Q: What does rev-vdW-DF2 give for the reaction CCHCHCHCC* + O* → CCCHCHCC* + OH* on the Rh(100) surface (remark: not checked against measurements)?
A: The energy of reaction with all species adsorbed separately is -0.18 eV.